At the r²SCAN with HSE06 band edges level, Al on C's site in Y4C7 in P21/c (site 4e at 0.3 0.65 0.24) shows a N_unpaired (q = 0) of 1 and a N_unpaired (q = -1) of 0.00.
At the r2SCAN level, a neutral vacant oxygen site in pyrochlore Gd₂Ru₂O₇ (at (0.42, 0.12, 0.12), Wyckoff 48f, μ_O at the O-rich limit) shows a defect formation enthalpy ΔH_f of 4.13 eV.
At the r2SCAN level, lithium replacing gallium adjacent to hydrogen at an interstitial site in wurtzite GaN in P6₃mc, hexagonal shows an acceptor ionization energy (0/1−) of 0.21 eV.
At the r2SCAN level, the (001) surface of Cu2Si in Immm (ending in half a plane of Si over Cu) shows a specific surface energy of 1.34 J/m2.
According to r2SCAN, the (111) surface of Co2FeAl in Fm-3m (ending in half a plane of Fe over Co) has a magnetization integrated within the sphere around each topmost Fe atom of 3.06 μB and a magnetization integrated within the sphere around each topmost Co atom of 1.68 μB.
According to r2SCAN, the (1 0 0) surface of CaNiIn₅ in P4/mmm, tetragonal (top layer 3 In, then CaNiIn₂) has a WF of 4.28 eV.
According to r2SCAN, a random alloy of Ni₀.₀₆₂Zr₀.₉₃₈O₂ in P2₁/c, monoclinic has a ΔE_mix of 31.8 meV per atom, a symmetric Margules parameter W of 1.630 eV per shared site, a total spin moment per atom of 0.00 μB/atom, a mass per unit volume of 5.75 g/cm3 and a volume in excess of the Vegard's law prediction of 0.7 %.
At the r2SCAN level, the (10-14) surface of MgHfO₃ in R-3, rhombohedral (top layer a half-occupied layer of O, then 2 O and MgHf) shows a specific surface energy of 1.20 J/m2.
According to r²SCAN with HSE06 band edges, an oxygen self-interstitial in alpha-Bi₂Ti₄O₁₁ (in the growth environment that most promotes this defect) has a formation energy with the Fermi level at midgap of 1.78 eV.
At the r²SCAN with HSE06 band edges level, a nitrogen self-interstitial in Hf₂N₂S in P-3m1, trigonal shows a N_unpaired (q = +1) of 0.00, a N_unpaired (q = 0) of 1, a N_unpaired (q = -1) of 0.00 and a N_unpaired (q = -3) of 0.00.
At the r²SCAN+rVV10 with HSE06 band edges level, oxygen replacing sulfur in P₂TeS₆ in R3, rhombohedral (Wyckoff position 9b at (-0.01, 0.31, 0.97), most favourable chemical potential limit for the defect) (remark: further charges may be stable) shows a formation energy with the Fermi level at midgap of 0.65 eV.
At the r²SCAN+rVV10 with HSE06 band edges level, fluorine replacing selenium in KAgHfTe₂Se in P2₁/m, monoclinic (in the growth environment that most promotes this defect) shows a formation energy with the Fermi level at midgap of 1.47 eV.